Relaxed structures from a DFT study of a free-standing 2.9 nm thick (100) film of TaC (Fm-3m); 13 atomic layers

They can include metastable forms, forms that only their symmetry keeps from distorting, and reference structures, such as a clean host or a free molecule. Many lattices were held, and may come from another functional.

A film (13 C and 13 Ta atoms), relaxed in PBEsol:
26
Lattice="3.1587 0 0 0 3.1587 0 0 0 41.8" pbc="T T F"
C 1.579 1.579 7.554
Ta 0 0 7.745
C 0 0 9.803
Ta 1.579 1.579 9.876
Ta 0 0 12.02
C 1.579 1.579 12.065
C 0 0 14.246
Ta 1.579 1.579 14.274
Ta 0 0 16.488
C 1.579 1.579 16.463
C 0 0 18.699
Ta 1.579 1.579 18.665
Ta 0 0 20.9
C 1.579 1.579 20.9
C 0 0 23.101
Ta 1.579 1.579 23.135
Ta 0 0 25.312
C 1.579 1.579 25.337
Ta 1.579 1.579 27.526
C 0 0 27.554
C 1.579 1.579 29.735
Ta 0 0 29.78
Ta 1.579 1.579 31.924
C 0 0 31.997
Ta 0 0 34.055
C 1.579 1.579 34.246

A film (13 C and 13 Ta atoms), relaxed in r2SCAN:
26
Lattice="3.1587 0 0 0 3.1587 0 0 0 41.8" pbc="T T F"
C 1.579 1.579 7.443
Ta 0 0 7.64
C 0 0 9.703
Ta 1.579 1.579 9.793
Ta 0 0 11.935
C 1.579 1.579 11.999
C 0 0 14.194
Ta 1.579 1.579 14.221
C 1.579 1.579 16.425
Ta 0 0 16.459
Ta 1.579 1.579 18.637
C 0 0 18.686
Ta 0 0 20.9
C 1.579 1.579 20.9
C 0 0 23.114
Ta 1.579 1.579 23.163
Ta 0 0 25.341
C 1.579 1.579 25.375
C 0 0 27.606
Ta 1.579 1.579 27.579
C 1.579 1.579 29.801
Ta 0 0 29.865
Ta 1.579 1.579 32.007
C 0 0 32.097
Ta 0 0 34.16
C 1.579 1.579 34.357
